DFT results

| formula | symmetry | system | experimental value | theory | remark | E_surf [J/m2] |
|---|---|---|---|---|---|---|
| Pt3Hg(111) surface | Pm-3m, no. 221 | 11.5 Å film | - | PET-OMAD-S (machine-learned potential) | - | 1.2 |
| MgZn2S3(010) surface | Cm, no. 8 | 11.5 Å film | - | PBE | doubtful: it includes the strain energy of another functional's geometry | 0.5 |
| hcp nickel(10-10) surface | - | 12.7 Å film | Ni (Fm-3m): mean surface energy = 1.94 J/m² (at melting point, in vacuum, zero creep) | PBEsol | - | 2.4 |
| ordered Zr0.5Ti0.5Si2(110) surface | F222, no. 22 | 4.3 Å film | - | LDA | doubtful: it includes the strain energy of another functional's geometry | 2.1 |
| TiGe2O6(001) surface | C2, no. 5 | 11.6 Å film | - | LDA+U | doubtful: it includes the strain energy of another functional's geometry | 0.7 |
| Al2GaB3N3P3 | P31m | (10-10) surface, 14.3 Å film | - | PBE | - | 1.2 |
| hcp Ru | P63/mmc | (0001) surface, 4.2 Å film | - | PBE | doubtful: it includes the strain energy of another functional's geometry | 2.6 |
| AgAl3(001) surface | C2/m, no. 12 | 14.4 Å film | - | PBEsol | - | 1.0 |
| CoNiGe2 | Pmc21 | (010) surface, 11.9 Å film | - | PET-OMAD-S (machine-learned potential) | - | 2.1 |
| cubic germanium telluride(100) surface | Fm-3m, no. 225 | 6.0 Å film | - | PBEsol | doubtful: the cells may differ in a second way, such as a distortion that only some of them made, so their differences needn't come from the stated change | 0.2 |
| hcp Ag | P63/mmc | (10-10) surface, 12.4 Å film | Ag (Fm-3m): mean surface energy = 1.14 J/m² (crystal-vapor) | PET-MAD-S 1.6 (machine-learned potential) | - | 1.0 |
| Ti2MoAl(110) surface | Fm-3m, no. 225 | 6.7 Å film | - | LDA | - | 2.4 |
| beta-manganese pyrovanadate(110) surface | C2/m, no. 12 | 15.3 Å film | - | PBE | - | 0.4 |
| fluorite-type purple plague(110) surface | - | 6.4 Å film | - | SevenNet-l3i5 (machine-learned potential) | - | 1.0 |
| PbSn4Se5(100) surface | I4/mmm, no. 139 | 4.3 Å film | - | r2SCAN | doubtful: it includes the strain energy of another functional's geometry | 0.2 |
| ordered Hg0.5Zn0.5Se(11-20) surface | R3m, no. 160 | 8.5 Å film | - | SevenNet-l3i5 (machine-learned potential) | - | 0.2 |
| Cd3SSeTe(010) surface | Imm2, no. 44 | 11.1 Å film | - | PW91 | doubtful: it includes the strain energy of another functional's geometry | 0.3 |
| rock-salt TiC | Fm-3m | (001) surface, 8.6 Å film | TiC (Fm-3m): mean surface energy = 1.19 J/m² (polycrystal) | PET-MAD-S 1.6 (machine-learned potential) | - | 2.0 |
| CdZnO2 | P4/mmm | (110) surface, 6.8 Å film | - | MACE-MPA-0 (machine-learned potential) | - | 0.4 |
| NaCl-type rubidium hydride(110) surface | - | 4.2 Å film | - | optB86b-vdW | - | 0.3 |
| NaMnF4(001) surface | P21/c, no. 14 | 11.2 Å film | - | MACE-MPA-0 (machine-learned potential) | - | 0.4 |
| In2AlP2Sb(100) surface | Imm2, no. 44 | 8.4 Å film | - | PBEsol | - | 0.6 |
| NbVP2 | Imm2 | (010) surface, 6.6 Å film | - | PET-MAD-S 1.6 (machine-learned potential) | - | 2.4 |
| KCuS2(100) surface | Cmcm, no. 63 | 13.5 Å film | - | PBEsol | - | 0.2 |
| D022 VNi3(100) surface | I4/mmm, no. 139 | 5.2 Å film | - | PET-OMat-S (machine-learned potential) | - | 2.7 |
| B20 cobalt monosilicide(001) surface | - | 8.8 Å film | - | rSCAN | doubtful: it includes the strain energy of another functional's geometry | 2.1 |
| GaAl5 | C2/m | (100) surface, 18.1 Å film | - | MACE-MPA-0 (machine-learned potential) | - | 1.0 |
| tetragonal potassium bifluoride(100) surface | - | 8.4 Å film | - | LDA | doubtful: it includes the strain energy of another functional's geometry | 0.4 |
| CoFe(100) surface | Cmmm, no. 65 | 7.1 Å film | - | r2SCAN | doubtful: it includes the strain energy of another functional's geometry | 2.8 |
| GeBiTe2 | R-3m | (11-20) surface, 8.3 Å film | - | PBEsol | - | 0.3 |
| ordered GeS0.2Se0.4Te0.4(010) surface | Cm, no. 8 | 8.0 Å film | - | revTPSS | doubtful: it includes the strain energy of another functional's geometry | 0.2 |
| D019 Mg0.75Cd0.25(10-11) surface | - | 11.0 Å film | - | PBEsol | - | 0.8 |